Computed values

[HSE06+D3(BJ)] C16H4Cl4As4 (P-1), at 1.5 GPa: calculated band gap = 0.00 eV